DFT results

amorphous 1:4:1 indium-gallium-zinc oxide, Ga atom (bonded to 5 O; 2.44 Å from the defect) at an O vacancy holding one H (charge +1; as H on metal; the missing O was bonded to 2 Ga; nearest metals Ga at 1.8 Å, Ga at 2.4 Å, Zn at 2.7 Å, Ga at 2.9 Å and Zn at 3.0 Å)
functional: LAK on r2SCAN geometries
remark: such values missed their lab check; a learned potential made the glass
⁷¹Ga quadrupole coupling C_Q (eQV_zz/h): 29.8 MHz

amorphous 2:1:3 indium-gallium-zinc oxide, Zn atom (bonded to 4 O; 3.78 Å from the defect) at interstitial H (charge -1; as a hydroxyl; nearest metals Zn at 2.1 Å, Zn at 2.3 Å, Zn at 2.4 Å, In at 2.5 Å and In at 2.7 Å)
functional: LAK on r2SCAN geometries
remark: such values missed their lab check; a learned potential made the glass; the structure isn't a minimum in HSE06; metals trap two of the electrons, and in HSE06 such forms are almost never as stable as charge +1; includes a lasting rearrangement of the glass
C_Q(⁶⁷Zn): 22.2 MHz